Computed values

With RPBE on rescaled rev-vdW-DF2 geometries, we obtain for F in place of one N atom 4.8 Å below the N-terminated ε-TaN(10-11) surface (remark: the same calculation in rev-vdW-DF2 missed its lab check on pure metals) a substitution energy (F taken from gaseous HF minus ½ H2, N returned to gaseous NH3 minus 3/2 H2) of 3.55 eV.
With BEEF-vdW on rescaled rev-vdW-DF2 geometries, we obtain for a substitutional Hf impurity at a lattice site 3.6 Å beneath the (100) surface of Cu (remark: the same calculation in rev-vdW-DF2 missed its lab check on pure metals) a formation energy of substitutional Hf on the Cu site (referenced to the elemental solids) of 0.27 eV and a segregation energy relative to the equivalent site 5.4 Å below the surface (negative if this site is favored) of 0.08 eV.
With r2SCAN+rVV10 on rescaled rev-vdW-DF2 geometries, we obtain for O substituting for one Si atom at a depth of 4.6 Å in Si-terminated NiSi₂(111) (O shifts off the site during geometry optimization) (remark: the same calculation in rev-vdW-DF2 missed its lab check on pure metals) an incorporation energy of O in place of Si (vs. gaseous H₂O less H₂ for O, crystalline Si for the removed atom) of 1.74 eV.
Calculations on Ga in place of one Al atom 2.3 Å below the Al-terminated θ-CuAl2(001) surface with r2SCAN+rVV10 on rescaled rev-vdW-DF2 geometries (remark: the same calculation in rev-vdW-DF2 missed its lab check on pure metals) yield a ΔE for host + GaH₃(g) → host with Ga in place of one Al + 3/2 H₂(g) + Al(s) of -1.31 eV and a segregation energy relative to the equivalent site 4.7 Å below the surface (negative if this site is favored) of 0.00 eV.
Calculations on Hf substituting for one Si atom at a depth of 1.5 Å in Si-terminated IrSi(011) (shortest axis b, longest axis c) with rev-vdW-DF2 (remark: this method missed its lab check on pure metals; a whole plane shifted sideways, so it may depend on the slab's size) yield a formation energy of substitutional Hf on the Si site (referenced to the elemental solids) of 0.42 eV.
Calculations on I substituting for one Si atom at a depth of 4.5 Å in Si-terminated CoSi₂(111) with r2SCAN+rVV10 on rescaled rev-vdW-DF2 geometries (remark: the same calculation in rev-vdW-DF2 missed its lab check on pure metals; the thin clean slab is slightly more stable with its upper planes slid) yield a formation energy of substitutional I on the Si site relative to HI(g) − 1/2 H₂(g) and Si(s) of 3.81 eV and a segregation energy relative to the equivalent site 6.1 Å below the surface (negative if this site is favored) of 0.01 eV.
With rev-vdW-DF2, we obtain for a substitutional Ga impurity at a lattice site 2.2 Å beneath the (110) surface of Ta (remark: this method missed its lab check on pure metals) a ΔE for host + GaH₃(g) → host with Ga in place of one Ta + 3/2 H₂(g) + Ta(s) of -1.40 eV and a segregation energy relative to the equivalent site 4.6 Å below the surface (negative if this site is favored) of 0.34 eV.
Calculations on a substitutional N impurity at a lattice site 2.2 Å beneath the (111) surface of Ir (N shifts off the site during geometry optimization) with BEEF-vdW on rescaled rev-vdW-DF2 geometries (remark: the same calculation in rev-vdW-DF2 missed its lab check on pure metals) yield a ΔE for host + NH₃(g) → host with N in place of one Ir + 3/2 H₂(g) + Ir(s) of 3.89 eV and a segregation energy relative to the equivalent site 4.4 Å below the surface (negative if this site is favored) of -0.65 eV.
Calculations on Mo(110) with one top-layer Mo atom replaced by W with r2SCAN+rVV10 on rescaled rev-vdW-DF2 geometries (remark: the same calculation in rev-vdW-DF2 missed its lab check on pure metals) yield a formation energy of substitutional W on the Mo site (referenced to the elemental solids) of 0.20 eV and a segregation energy relative to the equivalent site 4.4 Å below the surface (negative if this site is favored) of 0.19 eV.
Calculations on Ru(0001) with one top-layer Ru atom replaced by N (N shifts off the site during geometry optimization) with BEEF-vdW on rescaled rev-vdW-DF2 geometries (remark: the same calculation in rev-vdW-DF2 missed its lab check on pure metals; metastable, as the impurity lies lower away from the site) yield a ΔE for host + NH₃(g) → host with N in place of one Ru + 3/2 H₂(g) + Ru(s) of 1.68 eV and a segregation energy relative to the equivalent site 4.2 Å below the surface (negative if this site is favored) of -2.52 eV.
With RPBE on rescaled rev-vdW-DF2 geometries, we obtain for Mg in place of one Si atom 2.5 Å below the Si-terminated tetragonal WSi2(112) surface (remark: the same calculation in rev-vdW-DF2 missed its lab check on pure metals) a formation energy of substitutional Mg on the Si site (referenced to the elemental solids) of 1.49 eV and a segregation energy relative to the equivalent site 4.4 Å below the surface (negative if this site is favored) of -0.02 eV.
With rev-vdW-DF2, we obtain for the Si/Ti-terminated (131) surface of C54-structured TiSi₂ containing one N-on-Si point defect at a depth of 2.8 Å (nitrogen atom shifts off its nominal site on relaxing, crystal axes a < b < c) (remark: this method missed its lab check on pure metals) a ΔE for host + NH₃(g) → host with N in place of one Si + 3/2 H₂(g) + Si(s) of 2.13 eV and a segregation energy relative to the equivalent site 4.6 Å below the surface (negative if this site is favored) of -0.42 eV.
Calculations on Ir substituted at the Ru position in non-crystalline Ru₅₀Zr₅₀ (mean across local environments, one per site) with RPBE on r2SCAN geometries (remark: not checked against measurements; a learned potential made the glass) yield an E_sub with μ_Ir and μ_Ru set to the bulk elements of -0.88 eV.
With r2SCAN+rVV10 on rescaled rev-vdW-DF2 geometries, we obtain for a substitutional Al impurity at a lattice site 4.5 Å beneath the (111) surface of Pd (remark: the same calculation in rev-vdW-DF2 missed its lab check on pure metals) a formation energy of substitutional Al on the Pd site (referenced to the elemental solids) of -2.91 eV.
Calculations on the Al₃Sc(111) slab with one S atom substituted at the Sc site 0.2 Å below its Al/Sc-terminated surface (S shifts off the site during geometry optimization) with RPBE on rescaled rev-vdW-DF2 geometries (remark: the same calculation in rev-vdW-DF2 missed its lab check on pure metals) yield an incorporation energy of S in place of Sc (vs. gaseous H₂S less H₂ for S, crystalline Sc for the removed atom) of 1.00 eV and a segregation energy relative to the equivalent site 4.9 Å below the surface (negative if this site is favored) of -1.77 eV.
With RPBE on rescaled rev-vdW-DF2 geometries, we obtain for Si in place of one Mo atom 0.6 Å below the Si-terminated Mo3Si(110) surface (remark: the same calculation in rev-vdW-DF2 missed its lab check on pure metals) a formation energy of substitutional Si on the Mo site (referenced to the elemental solids) of 0.97 eV and a segregation energy relative to the equivalent site 4.1 Å below the surface (negative if this site is favored) of -0.04 eV.
Calculations on I in place of one Al atom 2.7 Å below the Al-terminated γ-TiAl(110) surface (indices of the four-atom cell) with BEEF-vdW on rescaled rev-vdW-DF2 geometries (remark: the same calculation in rev-vdW-DF2 missed its lab check on pure metals) yield a formation energy of substitutional I on the Al site relative to HI(g) − 1/2 H₂(g) and Al(s) of 2.65 eV and a segregation energy relative to the equivalent site 5.5 Å below the surface (negative if this site is favored) of 0.01 eV.
With PBEsol on r2SCAN geometries, we obtain for Ta on Mo's site in amorphous MoN (mean over sites) (remark: not checked against measurements; a learned potential made the glass) an E_sub with μ_Ta and μ_Mo set to the bulk elements of -1.05 eV.
Calculations on Mo in place of one Ru atom 0.2 Å below the Ru/Si-terminated CsCl-type RuSi(110) surface with BEEF-vdW on rescaled rev-vdW-DF2 geometries (remark: the same calculation in rev-vdW-DF2 missed its lab check on pure metals) yield a formation energy of substitutional Mo on the Ru site (referenced to the elemental solids) of 1.00 eV and a segregation energy relative to the equivalent site 4.2 Å below the surface (negative if this site is favored) of -0.09 eV.
Calculations on Zr in place of one Mo atom 3.1 Å below the Si-terminated tetragonal MoSi2(112) surface with RPBE on rescaled rev-vdW-DF2 geometries (remark: the same calculation in rev-vdW-DF2 missed its lab check on pure metals) yield a formation energy of substitutional Zr on the Mo site (referenced to the elemental solids) of 0.74 eV and a segregation energy relative to the equivalent site 5.0 Å below the surface (negative if this site is favored) of -0.44 eV.
With r2SCAN+rVV10 on rescaled rev-vdW-DF2 geometries, we obtain for W in place of one Zr atom 1.1 Å below the Si-terminated ZrSi2(021) surface (axes c < a < b) (remark: the same calculation in rev-vdW-DF2 missed its lab check on pure metals) a formation energy of substitutional W on the Zr site (referenced to the elemental solids) of 1.87 eV and a segregation energy relative to the equivalent site 4.6 Å below the surface (negative if this site is favored) of -0.69 eV.
With BEEF-vdW on rescaled rev-vdW-DF2 geometries, we obtain for Mo-doped stepped Rh(211) (one substitutional dopant in the top plane) (remark: the same calculation in rev-vdW-DF2 missed its lab check on pure metals) a formation energy of substitutional Mo on the Rh site (referenced to the elemental solids) of -0.05 eV and a segregation energy relative to the equivalent site 4.5 Å below the surface (negative if this site is favored) of 0.76 eV.
Calculations on S in place of one Si atom 1.9 Å below the Si-terminated NbSi2(10-12) surface with RPBE on rescaled rev-vdW-DF2 geometries (remark: the same calculation in rev-vdW-DF2 missed its lab check on pure metals) yield an incorporation energy of S in place of Si (vs. gaseous H₂S less H₂ for S, crystalline Si for the removed atom) of 0.61 eV and a segregation energy relative to the equivalent site 4.1 Å below the surface (negative if this site is favored) of -0.32 eV.
Calculations on the Si-terminated TaSi₂(101̄2) slab with one S atom substituted for Si in its uppermost atomic plane (S shifts off the site during geometry optimization) with RPBE on rescaled rev-vdW-DF2 geometries (remark: the same calculation in rev-vdW-DF2 missed its lab check on pure metals) yield an incorporation energy of S in place of Si (vs. gaseous H₂S less H₂ for S, crystalline Si for the removed atom) of -0.52 eV and a segregation energy relative to the equivalent site 4.2 Å below the surface (negative if this site is favored) of -1.76 eV.